* 6H-perovskite Ba3ErRu2O9: r2SCAN mean electron effective mass 9.50 m_e
* SrCa5Br12 (#12): r²SCAN with spin–orbit coupling valence spin splitting 0.00 meV, valence spin splitting coefficient α 0.00 eV Å, conduction spin splitting 0.00 meV, conduction spin splitting coefficient α 0.00 eV Å
* La3PdC (#12): r2SCAN nearest neighbours (La–C) 2.56 Å, nearest neighbours (Pd–Pd) 3.02 Å
* SrHoInCl6 (#163): r²SCAN+rVV10 shifted to the HSE06 gap refractive index at 589 nm (across c) 1.83, refractive index at 589 nm (along c) 1.81